Simulation summary

* BaSrPb2O6 (space group P4/mmm): DFT (r2SCAN) E_f -1.89 eV atom⁻¹